crystal & symmetry & method & polycrystalline P-wave velocity [km/s] & transverse elastic wave velocity in the polycrystal [km/s] & Θ$_D$ (elastic) [K] \\
\hline
KAlHf2O6 & Fm-3m & MACE-MPA-0 (machine-learned potential) & 6.157 & 3.293 & 453.6 \\
ZnTaO3 & Pm-3m & SevenNet-0 (machine-learned potential) & 5.930 & 2.727 & 391.3 \\